Computed values

According to r2SCAN+rVV10, H-passivated Ge(111) (one H per top Ge atom) in which 4.8 H/nm² have been swapped for Cl (surface unit cell of 1.25 nm²) (remark: this method missed its lab check on level shifts) has a highest occupied level of the slab's upper half (relative to vacuum) of -5.87 eV and a lowest unoccupied level of the slab's upper half (relative to vacuum) of -5.11 eV.
At the HSE06//r2SCAN+rVV10 level, a slab of GaN(0001) passivated with OH on ¾ of its uppermost Ga atoms and H$_2$O on the remaining ¼, at an added HCl coverage of 3.8 per nm² (surface unit cell of 1.05 nm²) (remark: a rebuilt layer, which a real surface needn't reach; the polar slab has an unscreened field; the starting surface has a lower form) shows a highest occupied level of the slab's upper half (relative to vacuum) of -7.53 eV and a lowest unoccupied level of the slab's upper half (relative to vacuum) of -3.17 eV.
At the r2SCAN+rVV10 level, 9.8 H atoms nm⁻² on initially bare Si$_{0.5}$Ge$_{0.5}$(100) with p(2×2) buckled dimers (surface unit cell of 1.23 nm²) (remark: a rebuilt layer, which a real surface needn't reach; one random arrangement of the alloy; this method missed its lab check on level shifts) shows a highest occupied level of the slab's upper half (relative to vacuum) of -5.06 eV and a lowest unoccupied level of the slab's upper half (relative to vacuum) of -3.52 eV.
At the HSE06//r2SCAN+rVV10 level, hydroxylated bixbyite Y2O3(111), with 3.1 bridging OH per nm², after adsorbing 1.0 HCl per nm² (1.94 nm² cell) (remark: a rebuilt layer, which a real surface needn't reach) shows a highest occupied level of the slab's upper half (relative to vacuum) of -6.16 eV and a lowest unoccupied level of the slab's upper half (relative to vacuum) of -1.13 eV.
At the HSE06//r2SCAN+rVV10 level, the TiO$_2$-terminated (001) surface of tetragonal SrTiO$_3$, bare before adsorbing 5.0 HBr per nm² (surface unit cell of 1.21 nm²) (remark: a rebuilt layer, which a real surface needn't reach) shows a highest occupied level of the slab's upper half (relative to vacuum) of -8.04 eV and a lowest unoccupied level of the slab's upper half (relative to vacuum) of -4.89 eV.
According to HSE06//r2SCAN+rVV10, rearranged bare monoclinic ZrO$_2$(001) after adsorption of 2.8 HF/nm² (surface unit cell of 1.07 nm²) (remark: a rebuilt layer, which a real surface needn't reach) has a highest occupied level of the slab's upper half (relative to vacuum) of -8.39 eV and a lowest unoccupied level of the slab's upper half (relative to vacuum) of -2.70 eV.
At the r2SCAN+rVV10 level, Si(111) bearing one F per top Si atom, following adsorption of 10.4 F per nm² (surface unit cell of 1.15 nm²) (remark: a rebuilt layer, which a real surface needn't reach; this method missed its lab check on level shifts) shows a highest occupied level of the slab's upper half (relative to vacuum) of -6.72 eV and a lowest unoccupied level of the slab's upper half (relative to vacuum) of -5.42 eV.
At the r2SCAN+rVV10 level, initially bare 4H-SiC(11-20) slab + 1.9 I nm⁻² (surface unit cell of 1.07 nm²) (remark: this method missed its lab check on level shifts) shows a highest occupied level of the slab's upper half (relative to vacuum) of -5.44 eV and a lowest unoccupied level of the slab's upper half (relative to vacuum) of -4.44 eV.